Simulation summary

formula & symmetry & system & functional & remark & density of states within about 0.4 eV of the Fermi energy [states/eV per atom] \\
\hline
Ca2Mg9La & C2/m & - & SOGGA11 & - & 0.674 \\
Ca$_5$Ir$_3$O$_{12}$ & #189 & Hf dopant on a Ca site (7-fold site), 1 in 10 & rev-vdW-DF2 & doubtful: the average over energy may be far from the value at the Fermi level itself, and can even change the other way & 0.484 \\